Simulation summary

Task: estimate the r2SCAN meta-GGA result for an In atom (bonded to 5 O and 1 H; to 6 O without the defect; 1.86 Å from the defect) at interstitial H (charge -1; as H on metal; nearest metals Zn at 1.7 Å, In at 1.9 Å, Zn at 2.6 Å, Zn at 3.4 Å and Ga at 3.4 Å) in non-crystalline InGaZnO$_{4}$ (remark: such values missed their lab check, which had only other elements; a learned potential made the glass; usually not the lowest form at this charge).
Answer: quadrupole coupling C_Q of ¹¹⁵In 199 MHz and field-gradient asymmetry η 0.89

Task: estimate the RPBE//rev-vdW-DF2 result for splitting of AlH$_{2}$(N(CH$_{3}$)$_{3}$)* into AlH$_{2}$* and N(CH$_{3}$)$_{3}$* on the Al/Sc termination of Al$_{3}$Sc(111).
Answer: activation barrier from the adsorbed reactant 0.53 eV

Q: What does r2SCAN meta-GGA give for O_i in amorphous Ga$_{2}$O$_{3}$ (at a site where it relaxes in charge state 0 to a peroxide ion, with O–Ga bonds of 1.89 and 2.02 Å on one O and 1.88 and 2.05 Å on the other) (remark: a learned potential made the glass; not checked against measurements, and a related check on crystals missed; one site in one model)?
A: The transition level above valence band (0/-2) is 0.81 eV.

Task: estimate the ωB97X-D3(BJ) result for the transition state of the gas-phase abstraction Ru(cymene)(tmm) + H → Ru(cyclo[C(CH(CH3)2)CHCHC(CH2)CHCH])(tmm) + H2 (doublet path; cymene: p-cymene, tmm: trimethylenemethane).
Answer: C-H distance (breaking bond) 1.31 Å, C-H Mayer bond order (breaking bond) 0.53, H-H distance (forming bond) 0.98 Å and H-H Mayer bond order (forming bond) 0.46

Task: estimate the r2SCAN+rVV10 result for C$_{2}$H$_{4}$ adsorbate on the (101) surface of α-cristobalite SiO$_{2}$ bearing 2.4 Me3SiO– and 2.4 OH groups per nm² (molecular adsorption, coverage 0.61 nm⁻²) (remark: one of several forms of this termination).
Answer: net Bader charge on the adsorbate 0.01 e and vacuum level shift on adsorption 0.01 eV

Task: estimate the r2SCAN+rVV10 result for Sr$_{2}$TiO$_{4}$:Ba (Ruddlesden-Popper structure, 2 Ba in place of Sr per 4 f.u.) (lowest arrangement found, stress-free, space group Pmma) (remark: not checked against measurements).
Answer: mean bond length of Sr 2.678 Å, shortest bond of Sr 2.457 Å, effective coordination number of Sr 8.7, largest displacement of Sr from its ideal site 0.06 Å, mean bond length of Ba 2.747 Å and shortest bond of Ba 2.618 Å

Task: estimate the HSE06 hybrid DFT result for a Ta interstitial (Ta$_\text{i}$) in beta-Si$_{3}$N$_{4}$ [P6$_{3}$/m] (atoms exchanged with reservoirs of the pure elements) (remark: a lower state may be missing; a hybrid suits this metal reservoir poorly; not checked against measurements).
Answer: formation energy with Fermi level in mid gap 5.80 eV, most stable charge with Fermi level in mid gap 2 e, formation energy with Fermi level at valence band top (charge +3) -0.62 eV, formation energy with Fermi level at valence band top (charge +2) 0.03 eV, formation energy with Fermi level at valence band top (charge +1) 3.16 eV and formation energy with Fermi level at valence band top (charge 0) 6.89 eV

Q: What does rev-vdW-DF2//r2SCAN+rVV10 give for the etch step F2(g) → F (on a further H) + F (on the site's neighbour Si), with the surface's Si-H parted, which frees HF (the first reaction of F2 near the Si-Si chain bond of (*Si)(*SiH)2SiF) on Si(110) with a monolayer of H (one on each outermost Si atom) (simulation cell of 1.25 nm²) (remark: not checked against measurements)?
A: The reaction energy (from the separated reactants to the product) is -6.65 eV.

Task: estimate the PBE0-D3(BJ) on r2SCAN+rVV10 geometries result for the reaction Si-C + H2 → Si-H + H-C of one molecule with one Si-C bond in Si$_{36}$N$_{22}$C$_{28}$H$_{54}$ model of a-SiCN:H at 39 at% H (one bond selected for low E$_{TS}$, r = 1.92 Å, θ(Si–C–X) = 93°/102°/146°, nearest neighbors of attacked Si: 2 N and 2 C, of leaving C: 1 H and 3 Si) (remark: barely checked against measurements; the glass is a bond-switching model; other bonds change too; probably about 0.2 eV too low, to judge by coupled cluster on molecules).
Answer: transition-state energy (relative to the free gas and the empty glass) 1.72 eV and activation barrier (from the molecule's lowest state beside the bond) 1.86 eV

Q: What does HSE06 hybrid DFT give for V_O in a-In-Ga-O (In:Ga = 1:5) (S1 (180-atom structural model)) (remark: a learned potential made the glass; not checked against measurements; the RPA puts such levels lower in energy)?
A: The transition level below conduction band (+2/0, between each charge's most stable site) is -0.04 eV.

Q: What does RPBE give for a Si dangling bond (backed by three Si, a model of the Pb1 centre) near the interface of Si(001) surface covered with Si$_{4}$O$_{5}$N$_{2}$ (1.0 Å into the Si from interface 2, total charge 0, reaction: Si• + NH3 → Si-NH2 + H) (remark: one path at one site in one model; the bonds that change differ from those named; the released atom ends up bonded, not free; not checked against measurements)?
A: The energy of the final state relative to the neutral dangling bond alone and NH3 in the gas is 1.33 eV.

Q: What does LAK on r2SCAN geometries give for an O atom (bonded to 1 Ga and 3 Zn; 3.81 Å from the defect) at interstitial H (charge -1; as a hydroxyl; nearest metals Zn at 2.3 Å, Zn at 2.4 Å, Ga at 2.5 Å, Zn at 2.5 Å and Zn at 2.6 Å) in amorphous gallium zinc oxide with an atomic Ga:Zn ratio of 1:5 (remark: such values missed their lab check; a learned potential made the glass; it may ionize in a larger cell; metals trap two of the electrons, and in HSE06 such forms are almost never as stable as charge +1; includes a lasting rearrangement of the glass)?
A: The quadrupole coupling C_Q of ¹⁷O is -2.54 MHz.